DFT results

r²SCAN run on wurtzite GaN (space group P6₃mc, hexagonal), defect pair of boron incorporated on the gallium sublattice and fluorine incorporated on the nitrogen sublattice, ground-state structure at each charge state q (remark: not checked against measurements) finished: relaxation volume in charge state 0 = -7.2 Å^3, biaxial strain coefficient of the formation energy, (001) plane, tensile strain positive, charge state q = 0 = 451 meV/%, dE_f/dε (uniaxial stress ∥ [100], tensile ε > 0, q = 0) = 152 meV/%
a mean-field microkinetic model on RPBE//rev-vdW-DF2 (worse than guessing on published processes) run on Mo thermal ALD on Mo(321) with Mo(C₆H₆)₂ as the precursor and H₂ as the co-reactant, doses: 10 Pa for 2 s then 100 Pa for 10 s, with 5 s purges (remark: this model missed its lab check; every site acts as a step edge in the model; the precursor already loosens a ligand as it lands; the model has no sink for the precursor's carbon, so any that stays limits growth; no sign that the precursor is stable; saturation is unsure, as dense layers rebuild the surface) finished: maximum deposition temperature within the ALD window, scanned from 50 to 400 °C = 175 °C
rev-vdW-DF2 run on AlN(10-10) with 1 ML NH₂ atop surface Al and 1 ML H atop surface N (one per site), band of the Mo-Cl stretch of Cl bonded to Mo (one mode per cell) at the reacting site after the step N-H* + MoO2Cl2 → N-MoO2Cl* + HCl, cell area 0.9 nm² (remark: not checked against measurements; the product may have lower forms; less sure, as it couples to atoms that were held) finished: infrared intensity I_⊥ (per cell, field perpendicular to the surface plane) = 7.0 km/mol
ωB97M-V//ωB97X-D3(BJ) run on gas-phase dissociative electron attachment e⁻ + BMe2(OAc) → BMe(OAc)⁻ + CH3 (remark: not checked against measurements) finished: thermochemical threshold at 0 K = 2.84 eV
HSE06 ΔSCF on r2SCAN geometries run on m-HfO₂, defect pair of fluorine incorporated on the oxygen sublattice and fluorine in an interstitial position, charge 0, on the O site with 3 Hf at 2.04 to 2.14 Å, atom: F with 3 Hf at 2.19 to 2.32 Å, 1 F at 2.21 Å and 5 O at 2.37 to 2.60 Å, part of the defect (remark: such values missed their lab check, which had only other elements) finished: F 1s binding energy minus that of fluorine substituting for oxygen in charge state +1 = -1.10 eV
rev-vdW-DF2 run on adsorbed layer of CH₃C on Si-terminated Mo₃Si(110), surface cell area 1.35 nm² finished: work function at an adsorbate density of 0.7 nm⁻² = 4.57 eV, average Bader charge per adsorbate at a coverage of 0.7 nm⁻² = -1.11 e, work function at an adsorbate density of 3.0 nm⁻² = 4.26 eV, average Bader charge per adsorbate at a coverage of 3.0 nm⁻² = -1.12 e, work function at an adsorbate density of 4.4 nm⁻² = 4.13 eV, average Bader charge per adsorbate at a coverage of 4.4 nm⁻² = -1.18 e
PBE0-D3(BJ) run on gas-phase reaction YCl2(NCO) → YCl2 + NCO finished: reactant Y-N distance to the leaving group = 2.123 Å, overall Wiberg-Mayer bond order between the leaving ligand and the rest of the complex = 0.77, relaxed bond force constant k_relaxed for the bond that dissociates = 247 N/m, atoms-in-molecules (AIM) charge on the leaving ligand in the reactant = -0.75 e, vertical bond dissociation energy, electronic energy only = 515 kJ mol⁻¹
HSE06 on r2SCAN geometries run on amorphous Ga2O3, Ga atom (bonded to 6 O; to 4 O without the defect; 3.55 Å from the defect) at an O vacancy holding one H (charge +1; as H on metal; the missing O was bonded to 3 Ga; nearest metals Ga at 1.7 Å, Ga at 1.8 Å, Ga at 2.4 Å, Ga at 3.0 Å and Ga at 3.1 Å) (remark: such values missed their lab check; a learned potential made the glass; includes a lasting rearrangement of the glass) finished: NQCC C_Q for Ga-71 = -13.8 MHz
r2SCAN with semicore states run on indium zinc oxide (amorphous, 1 In per 2 Zn), Zn atom (bonded to 4 O at 1.96 to 2.00 Å) (the 2nd highest in coupling of 3 such), no defects, quench #1 (remark: such values missed their lab check; a learned potential made the glass) finished: C_Q(⁶⁷Zn) = 17.4 MHz
HSE06 on r2SCAN geometries run on indium gallium oxide (amorphous, 1 In per 1 Ga), O atom (bonded to 1 In and 2 Ga; 3.52 Å from the defect) at interstitial H (charge +1; as a hydroxyl; nearest metals In at 2.6 Å, Ga at 2.8 Å, In at 2.8 Å, Ga at 3.0 Å and Ga at 3.0 Å) (remark: such values missed their lab check; a learned potential made the glass) finished: electric quadrupole coupling constant C_Q of the O-17 nucleus = 5.12 MHz
B2GP-PLYP-D3(BJ)//ωB97X-D3(BJ) run on the gas-phase dissociative electron attachment e⁻ + APTES → CH3CH2OSi(CH2CH2)(OCH2CH3)2 + CH2NH2⁻, parent molecule: (3-aminopropyl)triethoxysilane (remark: not checked against measurements) finished: thermochemical threshold at 0 K = 3.92 eV
optB88-vdW//r2SCAN+rVV10 run on clean TiN (100) facet, full inhibitor layer of CF3COOH (bound by CF3COOH → C2O2F3* + ½ H2), lateral cell area 1.78 nm², 5.6 molecules per square nanometre (remark: r2SCAN+rVV10 missed its lab check on layers' densities and losses) finished: mean energy of reaction per molecule = -2.51 eV, reaction energy for refilling the vacancy left by the most weakly bound molecule = -2.25 eV
ωB97M-V/SMD//B3LYP-D4 with no outer waters run on aqueous conversion of [LaCl2(H2O)7]⁺ (capped square antiprismatic, singlet) to [LaCl2(H2O)5]⁺ (capped trigonal prismatic, singlet), stoichiometry completed with H₂O(l) (remark: not checked against measurements) finished: Gibbs energy change under standard-state conditions at 25 °C = 5.9 kJ mol⁻¹
transition-state theory on ωB97M(2)//PBE0-D3(BJ) run on gas-phase reaction HfCl3(OtBu) → HfCl3(OH) + Me2C=CH2 (remark: not checked against measurements) finished: log10 of the high-pressure-limit unimolecular rate constant k∞ in s⁻¹ at 200 °C = -9.0, log10 of the high-pressure-limit unimolecular rate constant k∞ in s⁻¹ at 300 °C = -4.9, log10 of the high-pressure-limit unimolecular rate constant k∞ in s⁻¹ at 400 °C = -2.1
r²SCAN run on one H atom captured in an O vacancy in a-InGaZnO_x (In:Ga:Zn = 2:1:2), charge: -1, H–Zn bonds: 1.57 Å and 1.74 Å, nearest O to H: 2.23 Å (remark: a learned potential made the glass; this method's wavenumbers just missed their lab check) finished: harmonic ν_max of H = 1865 cm-1, Bader charge on H = -0.45 e
HSE06-D3(BJ)//r2SCAN+rVV10 with a ωB97M-V cluster correction run on Si(100) 2×1 with both atoms of every dimer bearing one H, etch step (*Si)2(*SiH)SiF + H2O2(g) → (*Si)2SiF(OH) + *SiH(OH) (H2O2 breaking the Si-Si dimer bond), 1.18 nm² surface cell (remark: not checked against measurements; other bonds change too) finished: reaction energy from the separated reactants to the product = -5.44 eV
ωB97M-V/C-PCM//B3LYP-D4 run on the aqueous oxidation of the Si-H bond of SiH(SiH3)2-H (a cluster model of silicon) by H2O2 with NH3, 3 further explicit waters, etchant at 1 mol/L, its parts already together, multistep oxidation (remark: this method missed its lab check; the change with temperature is unreliable) finished: log10 of the Eyring rate constant per bond (s⁻¹) at 80 °C and 1 M preassociated etchant = -5.7
HSE run on the Σ11 (77-1)/(-5-57)[1-10] asymmetric tilt grain boundary in diamond-cubic C (remark: from thin grains and few k-points, so it can be tenths of an eV off; the two grains' band edges are offset, which narrows the gap; a lower structure may exist) finished: calculated energy gap = 5.25 eV, highest occupied level minus bulk valence band maximum = -0.32 eV, lowest unoccupied level relative to the bulk conduction band minimum = -0.38 eV
optB88-vdW//rev-vdW-DF2 run on the reaction Si2H6* → SiH3SiH2* + H* on Si-terminated tetragonal MoSi2(112) precovered with 19.4 Mo per nm², 1.24 nm² cell (remark: the same calculation in rev-vdW-DF2 missed its lab check on clean surfaces' barriers; the surface itself rearranges; the layer rearranges into a lower form than its reference; an adsorbed state may be short-lived; it may split as it lands; only an estimate, as no saddle converged) finished: E_a from the adsorbed reactant = 0.04 eV
GGA-PBEsol run on antipolar Pbca-Hf₀.₅Zr₀.₅O₂ with 6.25% of the host cations replaced by iron and 1.56% of the oxygen sites left vacant to compensate, stress-free, Hf₁₅Zr₁₅Fe₂O₆₃ SQS supercell, one configuration (remark: not checked against measurements) finished: short lattice constant of the pseudocubic cell = 5.001 Å, intermediate pseudocubic lattice constant = 5.062 Å, max(a_pc, b_pc, c_pc) = 5.215 Å
ωB97M-V//ωB97X-D3(BJ) run on gas-phase dissociative electron attachment e⁻ + SiF2(OMe) → SiF(OMe) + F⁻ (remark: not checked against measurements) finished: thermochemical threshold at 0 K = 0.95 eV
r2SCAN ΔSCF on r2SCAN+rVV10 geometries run on bare C54-TiSi2(001), C atom (bonded to H and 2 O, and to Si of the surface) of intact adsorbed HCOOH, coverage 0.64 per nm² (remark: not checked against measurements; the thin slab distorts; the surface is metastable, as it has a lower form) finished: C 1s core-level shift relative to C bonded to H and 2 O in gas-phase HCOOH, with the work function of the adsorbate-free surface added = -4.80 eV, initial-state part of the C 1s shift (relative to C bonded to H and 2 O in gaseous HCOOH, after adding the adsorbate-free surface's work function) = -0.81 eV, final-state (screening) part of the C 1s shift (relative to C bonded to H and 2 O in gaseous HCOOH, after adding the adsorbate-free surface's work function) = -3.99 eV
transition-state theory on optB88-vdW//r2SCAN+rVV10 (no better than guessing on published processes) run on clean Cu(111) vs. amorphous SiO₂ with 4.1 OH/nm², initial uptake of TaCl5 after the inhibitor butanethiol (100 Pa; a layer with a one-molecule gap in each cell wherever it stays), p_precursor = 10 Pa (remark: r2SCAN+rVV10 missed its lab check on sticking probabilities; first steps on ideal surfaces, not a film's selectivity; one patch of a glass that a learned potential made; the limits are for a further step that takes 1 s or no time; the slab has a lower form; this approach missed its lab check on selectivity) finished: minimum log10 ratio of the uptake rate on Cu(111) to that on SiO₂ at 250 °C = -19.7, upper limit of log10 of the uptake rate on Cu(111) over that on SiO₂ at 250 °C = -8.5
r²SCAN run on a-InGaZnO₄ (low density, 4.75 g/cc), O atom (bonded to 1 In and 2 Ga; 2.73 Å from the defect) at an O vacancy (charge +2; the missing O was bonded to 3 In and 1 Ga; nearest metals In at 2.0 Å, Ga at 2.2 Å, In at 2.4 Å, In at 2.8 Å and Zn at 3.5 Å) (remark: not checked against measurements; a learned potential made the glass; without the cell's charged background, about 0.2 eV higher per unit of positive charge; with the core hole its sign may differ) finished: initial-state ΔBE(O 1s) vs. the O mean in the defect-free film = 0.11 eV, defect-induced initial-state shift in the O 1s binding energy of the same atom = 0.37 eV